Simulation summary

[r2SCAN] ScTi5Ru6 in Immm: plasma frequency = 4.50 eV, rms Fermi velocity = 6.95 ×10⁵ m/s, resistivity times mean free path = 17.7 ×10⁻¹⁶ Ω m², lowest plasma frequency = 4.39 eV, highest plasma frequency = 4.62 eV, resistivity times mean free path along best axis = 16.7 ×10⁻¹⁶ Ω m²
[r2SCAN] YScP2 in R-3m: plasma frequency = 2.27 eV, rms Fermi velocity = 6.76 ×10⁵ m/s, resistivity times mean free path = 65.4 ×10⁻¹⁶ Ω m², lowest plasma frequency = 2.26 eV, highest plasma frequency = 2.29 eV, resistivity times mean free path along best axis = 64.6 ×10⁻¹⁶ Ω m²